[r2SCAN-D4//PBE0-D3(BJ)] gas-phase reaction BHBr2 → BBr2 + H (remark: not checked against measurements): bond dissociation enthalpy at 298 K = 409.2 kJ/mol
[r2SCAN with HSE06 band edges] HfZrO4 (P21), interstitial C, an ordered alloy, with the pure elements as reservoirs (remark: a lower state may be missing; not checked against measurements): formation energy with Fermi level in mid gap = 5.26 eV, most stable charge with Fermi level in mid gap = 2 e